| Crystal | Symmetry | Functional | Calculated band gap [eV] |
|---|---|---|---|
| CaLa2As2Te | P3m1 | r2SCAN+rVV10 | 0.70 |